DFT results

With a mean-field microkinetic model on rev-vdW-DF2 (worse than guessing on published processes), we obtain for thermally driven atomic layer deposition of molybdenum on its own (110) surface with (CH₃)₂NNH₂ dosed after Mo((CH₃)₃CN)2Cl₂ (doses: 10 Pa for 2 s then 100 Pa for 10 s, with 5 s purges) (remark: this model missed its lab check; the model has no sink for the precursor's carbon, so any that stays limits growth; no growth of Mo, with solid C favoured; that may be false, as this functional puts deposition too far uphill) a net Mo growth per cycle (100 °C) of 0.00 atoms/nm², a net Mo growth per cycle (200 °C) of 0.00 atoms/nm², a net Mo growth per cycle (300 °C) of 0.00 atoms/nm² and a net Mo growth per cycle (400 °C) of 0.00 atoms/nm².